DFT results

At the optB88-vdW//rev-vdW-DF2 level, the reaction Rh(cyclo[CH2CHCHCHCHCH])(MeCp)* → Rh(MeCp)* + cyclo[CH2CHCHCHCHCH]* on Rh(100) (remark: this method puts whole depositions too far uphill; a bond is so stretched that an adsorbate may be little more than its pieces; a ligand is bound by another atom than usual; an adsorbate's ring lies on the surface, and has nearly left its metal) shows an energy change of the surface reaction, each species adsorbed on its own of -0.45 eV.

At the RPBE//r²SCAN+rVV10 level, the reaction OH* → O* + H* (decomposition of an adsorbed fragment; the group's H moves to a surface N atom that is three or more bonds from its site, and its O atom bonds to a surface In atom that is two bonds from its site) at two bonded surface atoms (In-OH and N-H) on otherwise clean InN(11-20) (1.40 nm² cell) (remark: not checked against measurements; the reference surface relaxed to a lower form) shows a reaction energy, E(products) − E(reactants) of 0.60 eV.

At the r²SCAN+rVV10//rev-vdW-DF2 level, NO* → N* + O* on Al-terminated Ni2Al3(10-11) (remark: not checked against measurements) shows an energy change of the surface reaction, each species adsorbed on its own of -3.74 eV.

At the RPBE//rev-vdW-DF2 level, the reaction Zr(CH3)2* → Zr(CH3)* + CH3* on Si-terminated ZrSi2(021) (axes c < a < b) (remark: this method puts whole depositions too far uphill) shows an energy change of the surface reaction, each species adsorbed on its own of -0.77 eV.

At the optB88-vdW//rev-vdW-DF2 level, AlH(CH3)2* → AlH(CH3)* + CH3* on Al-terminated Al3Ti(110) with 17.1 preadsorbed Al atoms/nm² (periodic surface cell of 1.4 square nanometres) (remark: this method puts whole depositions too far uphill) shows an energy change of the surface reaction, each species adsorbed on its own of 0.25 eV.

According to rev-vdW-DF2, the surface reaction SiI3OCH(CH3)2_ads → SiI2OCH(CH3)2_ads + I_ads on Ti5Si3(0001), Si/Ti termination (remark: not checked against measurements; the program warned about an electronic state; an adsorbate has partly split) has an energy change of the surface reaction, each species adsorbed on its own of -2.37 eV.

According to optB88-vdW//rev-vdW-DF2, the reaction SiICH2CHCH2* → CH2CHCH2* + SiI* on Ni/Si-terminated NiSi(010) (axes b < a < c) (remark: not checked against measurements) has an energy change of the surface reaction, each species adsorbed on its own of 0.04 eV.

According to r²SCAN+rVV10, the etch step (*Ge)3GeF + H(g) → (*Ge)2GeHF + *Ge• (H• breaking the Ge-Ge back bond) on fluorine-terminated germanium (111) with one Ge-F bond per top-layer atom (lateral cell size: 1.25 nm²) (remark: not checked against measurements; a structure isn't fully relaxed) has a reaction energy from separated reactants to product of -1.08 eV.